{"compound": "TiP2S6", "space_group": "Fdd2", "system": "(110) surface, ending in P over half a plane of S, 3 S and P, from the bulk band edges", "method": "HSE06", "ionization energy [eV]": 6.63}
{"compound": "YWN3", "space_group": "P21/m", "system": "(100) surface, ending in N over Y, from the bulk band edges", "method": "r2SCAN", "ionization energy [eV]": 5.10}
{"compound": "Ag3Hg2In3Te8 (110)", "space_group": "P-4", "system": "Ag2In2Te4-terminated, with AgHg2InTe4 beneath, from the bulk band edges", "method": "r2SCAN+rVV10", "ionization energy [eV]": 5.10}
{"compound": "Eu2W3O12 (001)", "space_group": "C2/c", "system": "O-terminated, with WO beneath, from the bulk band edges", "method": "HSE06", "ionization energy [eV]": 8.52}
{"compound": "CaC2O4 (100)", "space_group": "Pmna", "system": "terminated by 2 O, with C beneath, from the bulk band edges", "method": "HSE06", "ionization energy [eV]": 8.30}
{"compound": "ReOF4 (001)", "space_group": "C2/c", "system": "terminated by F (out of ReF2), with O, F, Re, 2 F, F, F, ReF (out of ReF2), F, O, O, F, ReF2, O, F, F, Re, F, 2 F, 2 F, F, Re, F, F, O, ReF2 and F beneath, from the bulk band edges", "method": "r2SCAN+rVV10", "ionization energy [eV]": 6.94}
{"compound": "Sr2BN2Cl (100)", "space_group": "Pnma", "system": "Cl-terminated, with Sr beneath, from the bulk band edges", "method": "r2SCAN", "ionization energy [eV]": 4.23}
{"compound": "Sr2OsH6 (331)", "space_group": "Fm-3m", "system": "terminated by 2 H, with SrH beneath, from the bulk band edges", "method": "HSE06", "ionization energy [eV]": 4.68}
{"compound": "Ti2FeNiSb2", "space_group": "R3m", "system": "(01-12) surface, ending in 2 Sb over FeNi, from the bulk band edges", "method": "r2SCAN", "ionization energy [eV]": 4.92}
{"compound": "SrCu2O3", "space_group": "Cmmm", "system": "(101) surface, ending in SrCu2O3 over SrCu2O3, from the bulk band edges", "method": "r2SCAN", "ionization energy [eV]": 4.37}
{"compound": "Ba4PtO6 (11-20)", "space_group": "R-3c", "system": "terminated by 2 Ba, with 2 O beneath, from the bulk band edges", "method": "r2SCAN", "ionization energy [eV]": 2.72}
{"compound": "Mg2Sn2As3P", "space_group": "C2", "system": "(001) surface, ending in half a plane of As over Mg, from the bulk band edges", "method": "HSE06", "ionization energy [eV]": 4.99}
{"compound": "AgIrF6", "space_group": "R-3", "system": "(10-14) surface, ending in F over F, from the bulk band edges", "method": "r2SCAN", "ionization energy [eV]": 7.41}
{"compound": "ilmenite-type NiTiO3 (01-12)", "system": "O-terminated, with O and NiTi beneath, from the bulk band edges", "method": "r2SCAN+U", "ionization energy [eV]": 6.59}
{"compound": "Gd4GeO8 (010)", "space_group": "Pnma", "system": "terminated by a half-occupied layer of O, with a half-occupied layer of Gd, a half-occupied layer of Gd, a half-occupied layer of O and O beneath, from the bulk band edges", "method": "r2SCAN", "ionization energy [eV]": 4.85}
{"compound": "ordered Mg0.5Zn0.5O (101)", "space_group": "I-42d", "system": "terminated by a half-occupied layer of O, with Mg, O and Zn beneath, from the bulk band edges", "method": "HSE06", "ionization energy [eV]": 7.01}
{"compound": "Rb2TeO3", "space_group": "C2/m", "system": "(110) surface, ending in O over Te, Rb and O, from the bulk band edges", "method": "HSE06", "ionization energy [eV]": 5.79}
{"compound": "BaUO4", "space_group": "Pbcm", "system": "(010) surface, ending in Ba over 2 O, from the bulk band edges", "method": "r2SCAN", "ionization energy [eV]": 4.11}
{"compound": "MnGeO4", "space_group": "Cmmm", "system": "(110) surface, ending in O over Mn, from the bulk band edges", "method": "HSE06", "ionization energy [eV]": 8.86}
{"compound": "AgIn3As2S2 (001)", "space_group": "P-4m2", "system": "terminated by a half-occupied layer of Ag, with S beneath, from the bulk band edges", "method": "HSE06", "ionization energy [eV]": 5.71}
{"compound": "Ag2SiO3 (010)", "space_group": "P212121", "system": "Ag-terminated, with O and AgSi beneath, from the bulk band edges", "method": "r2SCAN", "ionization energy [eV]": 6.12}
{"compound": "thortveitite-type Ca2As2O7 (001)", "space_group": "C2/m", "system": "terminated by a half-occupied layer of Ca, with 2 O beneath, from the bulk band edges", "method": "HSE06", "ionization energy [eV]": 8.72}
{"compound": "SrMnSeO6 (0001)", "space_group": "P312", "system": "terminated by a half-occupied layer of Sr, with 3 O beneath, from the bulk band edges", "method": "r2SCAN+U", "ionization energy [eV]": 3.88}
{"compound": "SrAlO(BO3)", "space_group": "Pccn", "system": "(010)-oriented surface, O-terminated, with Sr, O and B beneath, from the bulk band edges", "method": "HSE06", "ionization energy [eV]": 6.91}
{"compound": "Hg2ZnTe3", "space_group": "Cc", "system": "(010) surface, ending in HgZnTe over Te, from the bulk band edges", "method": "HSE06", "ionization energy [eV]": 5.37}
{"compound": "ordered Cd0.5Zn0.5S (102)", "space_group": "I-42d", "system": "S-terminated, with Cd2Zn2S2 beneath, from the bulk band edges", "method": "r2SCAN", "ionization energy [eV]": 6.30}
{"compound": "orthorhombic NdFeO3 (001)", "system": "terminated by 2 O, with O beneath, from the bulk band edges", "method": "HSE06", "remark": "4f levels left out", "ionization energy [eV]": 6.46}
{"compound": "high-pressure clinoenstatite (MgSiO3)", "system": "(010)-oriented surface, MgO2-terminated, with MgSi2O2 beneath, from the bulk band edges", "method": "HSE06", "ionization energy [eV]": 8.21}
{"compound": "cubic HfW2O8 (110)", "system": "terminated by O (out of Hf2W2O5), with O, W, O, O, 2 O, O, Hf2W2O4 (out of Hf2W2O5) and O beneath, from the bulk band edges", "method": "r2SCAN", "ionization energy [eV]": 9.18}
{"compound": "Ag2AlBO4", "space_group": "I-4", "system": "(101) surface, ending in BO over O, from the bulk band edges", "method": "HSE06", "ionization energy [eV]": 7.92}
{"compound": "CsNO3", "space_group": "P31", "system": "(10-10) surface, ending in O over O and O, from the bulk band edges", "method": "r2SCAN", "ionization energy [eV]": 6.24}
{"compound": "Np(P2S6)2 (110)", "space_group": "I41/a", "system": "S-terminated, with 2 S, S, P, P and S beneath, from the bulk band edges", "method": "r2SCAN", "ionization energy [eV]": 6.68}